Simulation summary

Ir1 Ni5 Rh6 [Cmmm] / r2SCAN / Fermi-level density of states: 1.11 per eV per atom
Ba1 Ga1 In4 Mg2 [R$\bar{3}$m] / r2SCAN / In–Ga nearest-neighbor distance: 2.78 angstrom / Mg–In nearest-neighbor distance: 3.04 angstrom / Ba–In nearest-neighbor distance: 3.62 angstrom
Au3 Ba2 Zn6 [P$\bar{6}$2m] / r2SCAN / ε″ (interband, 3 eV): 8.0 / ε″ (interband, 5 eV): 4.8
C1 Ga1 Sc2 Y1 [P4/mmm] / r2SCAN / Re ε$_r$ at 633 nm wavelength: 16 / imaginary permittivity ε″ at 633 nm: 19
Mn2ZrSnO6 [R3] / r2SCAN+U / calculated min. direct gap: 2.90 eV / calculated E$_{gap}$ with SO coupling: 2.79 eV
La2Ag3 [Fdd2] / r2SCAN / CIE 1976 lightness: 83 / CIE a*: 0.00 / b* coordinate in CIELAB colour space: 7 / C*: 7
Sb2 Si2 Y5 [Cmce] / r2SCAN+rVV10 / n(Y 4d) per atom summed over filled states: 2.1 / yttrium 4d band centre (filled states only, Fermi level at zero): -2.46 eV / n(Si 3p) per atom summed over filled states: 3.1 / silicon 3p band centre (filled states only, Fermi level at zero): -2.41 eV / n(Sb 5s) per atom summed over filled states: 1.5 / antimony 5s band centre (filled states only, Fermi level at zero): -9.77 eV
Co1 Cr1 Ge1 Mn1 [F$\bar{4}$3m] / r2SCAN / Bader partial charge averaged over Cr sites: 0.59 e / Bader partial charge averaged over Mn sites: 0.04 e / Bader partial charge averaged over Co sites: -0.21 e / Bader partial charge averaged over Ge sites: -0.42 e
Gd1 O6 Pb2 Sb1 [C2/m] / r2SCAN shifted to the HSE06 gap / photon energy at which the direct absorption coefficient reaches 1 μm⁻¹: 3.49 eV / calculated absorption onset relative to the band gap: 0.23 eV / photon energy at which the direct absorption coefficient reaches 10 μm⁻¹: 4.40 eV / direct absorption coefficient at 589 nm: 0.00 per μm / theoretical maximum power conversion efficiency of a 0.5 μm thick solar cell from direct absorption: 1.1 %
Dy1 Gd1 H2 I4 [P$\bar{6}$m2] / r2SCAN+rVV10 shifted to the HSE06 gap (remark: 4f levels left out) / photon energy at which the direct absorption coefficient reaches 1 μm⁻¹: 4.16 eV / calculated absorption onset relative to the band gap: 0.49 eV / photon energy at which the direct absorption coefficient reaches 10 μm⁻¹: 4.74 eV / direct absorption coefficient at 589 nm: 0.00 per μm / theoretical maximum power conversion efficiency of a 0.5 μm thick solar cell from direct absorption: 0.0 %
Ir1 Rh1 V2 [Amm2] / r2SCAN / interband ε$_2$ averaged over 800–2500 nm: 38
V2RhIr9 [P4/mmm] / r2SCAN / CIE 1976 lightness: 87 / CIE a*: 1 / b* coordinate in CIELAB colour space: -2 / C*: 2
C$_{13}$H$_{14}$BrNO$_3$S [P$\bar{1}$] / r2SCAN+rVV10 / n(N 2p) per atom summed over filled states: 3.9 / DOS-weighted average of E − E$_{VBM}$ over occupied N 2p states: -7.35 eV / n(S 3p) per atom summed over filled states: 1.4 / DOS-weighted average of E − E$_{VBM}$ over occupied S 3p states: -6.14 eV / n(Br 4p) per atom summed over filled states: 5.0 / DOS-weighted average of E − E$_{VBM}$ over occupied Br 4p states: -2.02 eV
Cr1 Ir6 Mn1 [P4/mmm], Mössbauer signal from 193Ir nuclei / r2SCAN / mean IS (vs. metallic Ir): 0.57 mm/s
La2 Te6 Tl3 U1 [C2/m] / r2SCAN+rVV10 / electron effective mass along [100]: 0.58 m_0 / electron m* (∥ b): 0.65 m_0 / conduction-band effective mass normal to the (001) plane: 2.3 m_0
BaCa3Pt [Pm-3m] / r2SCAN / d ln M/d ln V: 0.30 / bulk modulus of elasticity: 28.1 GPa
Ba2PtGe [R3m] / r2SCAN+rVV10 / Fermi-level density of states: 0.59 per eV per atom
As1 Cu1 Ga1 Pd4 [P4/mmm] / r2SCAN / n(Ga 4p) per atom summed over filled states: 2.2 / gallium 4p band centre (filled states only, Fermi level at zero): -4.33 eV / n(As 4s) per atom summed over filled states: 1.6 / arsenic 4s band centre (filled states only, Fermi level at zero): -12.33 eV / n(As 4p) per atom summed over filled states: 3.5 / arsenic 4p band centre (filled states only, Fermi level at zero): -4.92 eV
Pd1 S4 Sn1 [P2/m] / r2SCAN+rVV10 / V/N: 21.4 Å³ per atom
La1 Te6 Tl3 Tm2 [C2/m] / r2SCAN+rVV10 shifted to the HSE06 gap / RI at 589 nm (along b): 3.42 / n (λ = 589 nm, E at 6° to a): 3.43 / refractive index at 589 nm approximately along c*: 3.48
K2EuF6 [Immm] / r2SCAN / V/N: 16.6 Å³ per atom
Gd1 I3 O9 [P2$_1$/c] / r2SCAN / bulk elastic modulus: 34 GPa
Pd1 Rb2 Se16 [P$\bar{4}$b2] / HSE06 / calculated band gap: 1.61 eV
As1 N2 Np2 [P$\bar{3}$m1] / r2SCAN / Np–N nearest-neighbor distance: 2.23 angstrom / Np–As nearest-neighbor distance: 2.97 angstrom
Bi3 Sc4 Se1 [Cmmm] / r2SCAN+rVV10 / C$_{abs}$/V of a small sphere in water (400–700 nm): 13 μm²/μm³ / C$_{abs}$/V of a small sphere in water (700–1350 nm): 5.7 μm²/μm³
C$_4$H$_{10}$Bi [P2$_1$/c] / r2SCAN+rVV10 / formation energy per atom: -0.08 eV/atom
ordered Mg$_{0.5}$Zn$_{0.5}$S [R3m] / r2SCAN / VB1–VB2 splitting: 0.00 eV
Ag5 Al2 Ba1 [Immm] / r2SCAN / Ba 5d PDOS at E$_F$ (states/eV/Ba atom): 0.71 / Ag 4d PDOS at E$_F$ (states/eV/Ag atom): 0.055 / Al 3p PDOS at E$_F$ (states/eV/Al atom): 0.72
C$_{10}$H$_9$Cl$_2$NO$_3$ [P$\bar{1}$] / r2SCAN+rVV10 / formation energy per atom: -0.14 eV/atom
Cs2RbYF6 [Fm-3m] / r2SCAN / n(F 2p) per atom summed over filled states: 5.7 / DOS-weighted average of E − E$_{VBM}$ over occupied F 2p states: -0.52 eV
Dy1 K2 Te4 Tm1 [P2/m] / r2SCAN+rVV10 / V/N: 34.4 Å³ per atom
Mg6 Sn1 Zn2 [Immm] / r2SCAN / resistivity–mean free path product along the worst axis: 19.3 ×10⁻¹⁶ Ω m²